Computed values

[HSE] K3ClI2 in P-3m1: calculated band gap = 4.81 eV
[SevenNet-0 (machine-learned potential)] rhombohedral Li₇TaO₆ in R3, #146, -1.5% biaxial strain parallel to (11-20): volume = 9.4 Å³ per atom
[PET-OMat-S (machine-learned potential)] monoclinic La₂AgAuIn₂Ga₄ in C2, #5, +0.8% biaxial strain parallel to (001): lowest optical phonon at the zone centre (negative if imaginary) = 36.91 cm⁻¹
[GGA-PBEsol] rhombohedral LaGaSe₂ in R-3m, #166: bulk modulus = 40 GPa
[GGA-PBEsol] ferroelectric lithium tantalate in R3c, #161: calculated smallest direct gap = 3.725 eV [observed: smallest direct gap = 4.9 eV (298 K)]
[HSE] monoclinic Y₂SiTe in C2/m, #12: volume = 27.0 Å³ per atom
[r²SCAN+D3(BJ)-ATM] tetragonal Ba₃Lu₂O₇ in I4/mmm, #139, +2% biaxial strain in (110), no Poisson relaxation: density of states within about 0.4 eV of the Fermi level = 0.964 states/eV per atom, energy relative to the unstrained cell = 10.08 meV/atom, mean in-plane stress, positive in tension = 4.355 GPa
[r²SCAN] rhombohedral ordered Cd₀.₂Zn₀.₈S in R3m, #160: lowest optical phonon at the zone centre (negative if imaginary) = 38.30 cm⁻¹, mean lattice thermal conductivity at 300 K = 11.17 W/(m K), lattice thermal conductivity across the c axis at 300 K = 12.69 W/(m K), lattice thermal conductivity along the c axis at 300 K = 8.123 W/(m K), mean lattice thermal conductivity at 300 K with a single isotope of each element = 11.72 W/(m K)
[r²SCAN+D3(BJ)-ATM] rhombohedral GaAl₃BAs₅ in R3m, #160, -2.25% biaxial strain parallel to (0001): volume = 20.1 Å³ per atom
[GGA-PBEsol] cubic NbCd₃ in Pm-3m, #221: density of states within about 0.2 eV of the Fermi level = 0.423 states/eV per atom, mean Fermi velocity = 4.760 10⁵ m/s
[HISS] hexagonal LiTaO₂ in P6₃/mmc, #194: calculated band gap = 3.01 eV
[HSE] tetragonal CuAgZnGeS₄ in I-4, #82: mean electron effective mass = 0.20 electron masses
[GGA-PBEsol] tetragonal ordered TiSiTe₀.₅Se₀.₅ in P4mm, #99: formation energy = -0.82 eV per atom
[PET-MAD-S 1.6 (machine-learned potential)] monoclinic Mg₂NiN₂ in C2/m, #12: lowest optical phonon at the zone centre (negative if imaginary) = 136.2 cm⁻¹
[HSE] monoclinic Ru₂O₅ in C2/m, #12: density of states within about 0.2 eV of the Fermi level = 0.134 states/eV per atom
[GGA-PBEsol] hexagonal Li₆AgAuO₂ in P-6m2, #187: elastic constant C11 = 36.24 GPa, elastic constant C12 = 21.71 GPa, elastic constant C13 = -0.82 GPa, elastic constant C33 = 119.8 GPa, elastic constant C44 = -4.84 GPa
[HSEsol] rhombohedral ordered Sn₀.₃₇₅Si₀.₆₂₅ in R3m, #160, P = 8 GPa: calculated smallest direct gap = 0.791 eV
[PET-OMat-S (machine-learned potential)] trigonal Pb₃Sn₃S₄Se₂ in P3m1, #156, ε = +2% along [0001], all other strain components zero (remark: without LO-TO splitting): highest zone-center phonon frequency = 219 cm⁻¹
[TPSS] tetragonal HfSb₂ (hafnium diantimonide) in P4/nmm, #129: formation energy = -0.39 eV per atom
[rVV10] triclinic ordered HfTeSe₀.₅S₃.₅ in P1, #1: formation energy = -0.83 eV per atom
[GW (G0W0 from r²SCAN)] monoclinic SrTiF₅ in C2/c, #15, P = 3 GPa: calculated band gap = 4.27 eV
[HSE] Sc3Se2S in Immm, +2% uniaxial strain along [001], other dimensions held: lowest optical phonon at the zone centre (negative if imaginary) = 96.73 cm⁻¹
[HSE12s] trigonal In₄Al₂AsBi₅ in P3m1, #156, using the In₄Al₂AsSb₅ cell parameters: calculated band gap = 0.00 eV
[SG4] monoclinic Rb₂TlCO₃F in P2₁/m, #11 (remark: doubtful): hole mass (harmonic mean over directions) = 5.064 m_e